## cubic Rh (rhodium) [Fm-3m, cubic], Si impurity on the (111) surface, surface: vicinal (332) (unreconstructed), step: B (close-packed, triangular microfacet), terrace width: 12.3 Å, line density: 1 Si/8.0 Å of step, site: substitutional Si_Rh (top layer, mid-terrace)
DFT-PBEsol results
remark: converged only to about 0.04 eV
work-function shift Δφ with respect to the clean surface: 0.05 eV